Simulation summary

indium tantalate (Cmmm) was studied in r2SCAN meta-GGA, where its CBM effective mass equals 0.72 m_e.
Ba3Ti2ZrO9 (Cmmm) (-2.4% biaxial strain in the (001) plane) was studied in r2SCAN meta-GGA, where its CBM effective mass equals 0.67 m_e.
BaCd2P2 (P-3m1) was studied in GLLB-SC, where its CBM effective mass equals 0.16 m_e.
cubic PbHfO3 (Pm-3m) was studied in AM05, where its CBM effective mass equals 0.27 m_e.
tellurium tetrafluoride (P2_12_12_1) (+1.5% shear strain between [001] and [010]) was studied in PBEsol+D3(BJ), where its CBM effective mass equals 1.11 m_e.
Mg3FeSi2O8 (Pmc2_1) (+2.25% uniaxial strain along [010], other dimensions held) was studied in DFT (PBEsol) (remark: doubtful: the gap is so narrow that the bands may be inverted), where its CBM effective mass equals 3.50 m_e.
Within DFT-LDA, CdMgSSe (P3m1) (+1.5% biaxial strain in the (11-20) plane, other dimensions held) is found to have a CBM effective mass of 0.14 m_e.
Within WC, K2ClBr (C2/m) is found to have a CBM effective mass of 0.40 m_e.
In the lab, unstrained PbSe (Fm-3m) shows an electron mass of 0.07 m_e (300 K). Within DFT (PBE), rock-salt lead selenide (+1% biaxial strain in the (111) plane) is found to have a CBM effective mass of 0.14 m_e.
Within DFT-LDA, ordered Ge1.5Si1.5N4 (C2) is found to have a CBM effective mass of 0.39 m_e.
Within DFT-LDA, ordered SnSe1.25S0.75 (Cm) (+1.5% uniaxial strain along [001]) (remark: doubtful) is found to have a CBM effective mass of 0.40 m_e.
Within r2SCAN meta-GGA, InGa5P6 (P3m1) is found to have a CBM effective mass of 0.19 m_e.
CuMnO2 (P-1) (at 2.5 GPa) was studied in LDA+U, where its CBM effective mass equals 1.01 m_e.
Within r2SCAN meta-GGA, cubic cesium lead fluoride (Pm-3m) (+1.5% uniaxial strain along [001]) is found to have a CBM effective mass of 0.45 m_e.
ordered ScIn0.5Ga0.5O3 (R3) was studied in MS2, where its CBM effective mass equals 0.41 m_e.
Within DFT (PBEsol), SnPbZr2O6 (Pmm2) is found to have a CBM effective mass of 0.35 m_e.